crystal  system  method  remark  ΔE_ads of the pre-reaction complex (negative when bound) [eV]  E_rxn (non-interacting reactants to non-interacting products) [eV]  pre-desorption reaction energy E_rxn (vs. separated reactants) [eV]  ΔE for desorption of the volatile product [eV]
hydrogen-terminated Si(111) surface with one H atom bonded to each topmost Si  reaction Si-H* + GaMe3 → Si-GaMe2* + CH4 (ligand exchange on a hydrogen-ended surface), lateral cell size 1.15 nm²  RPBE//r²SCAN+rVV10  not checked against measurements  0.19  -0.57  -0.38  -0.20